First-principles data

BCeCo4 (space group P6/mmm, No. 191) / r2SCAN meta-GGA / electrons per atom (filled shells, Ce 5d): 2.7 / band centre from the Fermi level (filled shells, Ce 5d): -3.02 eV / electrons per atom (filled shells, Ce 4f): 1.1 / band centre from the Fermi level (filled shells, Ce 4f): -0.93 eV / electrons per atom (filled shells, Co 3d): 7.8 / band centre from the Fermi level (filled shells, Co 3d): -2.38 eV
RbAmGeS$_4$ (space group P2$_1$) / r2SCAN+rVV10 / mean Bader basin volume (Rb): 28.4 Å³ / mean Bader basin volume (Am): 20.2 Å³ / mean Bader basin volume (Ge): 12.1 Å³ / mean Bader basin volume (S): 31.3 Å³
RbGeAs (space group R3m) / r2SCAN+rVV10 shifted to the HSE06 gap / refractive index at 589 nm (across c): 4.01 / refractive index at 589 nm (along c): 2.77
F12Rb6Th (space group R-3, No. 148) / HSE06 hybrid DFT / sizes of the largest moments within atomic spheres (F): 0.34 μB
Fe$_4$CoRhSi$_2$ (space group P$\bar{4}$m2) / r2SCAN meta-GGA / mean Bader basin volume (Fe): 10.3 Å³ / mean Bader basin volume (Co): 11.2 Å³ / mean Bader basin volume (Rh): 15.5 Å³ / mean Bader basin volume (Si): 11.6 Å³
Al$_6$Ge$_5$ (space group R$\bar{3}$c) / r2SCAN shifted to the HSE06 gap / refractive index at long wavelengths: 5.05 / electronic permittivity: 25.5 / refractive index at 589 nm: 6.61 / birefringence at long wavelengths: 0.331 / birefringence at 589 nm: 0.225 / onset of direct absorption at 1 per μm: 1.30 eV
platinum(IV) sulfate (space group P2$_1$/c) / r2SCAN+rVV10 / electron mass (at 3° from [10−1]): 10 m_e / electron mass (along b): 14 m_e / electron mass (at 5° from [101]): 23 m_e
TiWAs$_4$ (space group Cm) / r2SCAN meta-GGA / nearest neighbours (As–As): 2.44 Å / nearest neighbours (W–As): 2.60 Å / nearest neighbours (Ti–As): 2.63 Å
Cs$_2$KAcCl$_6$ (space group P2$_1$/c) / r2SCAN+rVV10 / mean Bader charge (Cs): 0.88 e / mean Bader charge (K): 0.86 e / mean Bader charge (Ac): 2.25 e / mean Bader charge (Cl): -0.81 e
FeNiPd$_{14}$ (space group Amm2) / r2SCAN meta-GGA / plasma frequency: 4.59 eV / rms Fermi velocity: 3.46 ×10⁵ m/s / resistivity times mean free path: 10.7 ×10⁻¹⁶ Ω m² / lowest plasma frequency: 3.76 eV / highest plasma frequency: 5.26 eV / resistivity times mean free path along best axis: 8.24 ×10⁻¹⁶ Ω m²
FeCu$_5$ (space group Amm2) / r2SCAN meta-GGA / volume: 12 Å³/atom
Ca6PdIn3 (space group P21/m) / r2SCAN meta-GGA / resistivity times mean free path along worst axis: 93.3 ×10⁻¹⁶ Ω m²
ScMg$_2$In$_5$ (space group I4/mmm) / r2SCAN meta-GGA / absorption of a small sphere in water (400 to 700 nm): 10 μm²/μm³ / absorption of a small sphere in water (700 to 1350 nm): 2.3 μm²/μm³
FeV$_6$Sb$_3$O$_{24}$ (space group R3) / r2SCAN+U shifted to the HSE06 gap / refractive index at 589 nm (across c): 2.01 / refractive index at 589 nm (along c): 2.00
K$_3$AgSe$_4$ (space group Immm) / r2SCAN+rVV10 / electrons per atom (filled shells, K 3p): 6.0 / band centre from the Fermi level (filled shells, K 3p): -14.25 eV / electrons per atom (filled shells, Ag 4d): 9.8 / band centre from the Fermi level (filled shells, Ag 4d): -4.45 eV / electrons per atom (filled shells, Se 4p): 4.7 / band centre from the Fermi level (filled shells, Se 4p): -2.77 eV
SrCaHgP$_2$ (space group Cmc2$_1$) / r2SCAN+rVV10 / mean Bader basin volume (Sr): 20.0 Å³ / mean Bader basin volume (Ca): 13.5 Å³ / mean Bader basin volume (Hg): 25.1 Å³ / mean Bader basin volume (P): 31.8 Å³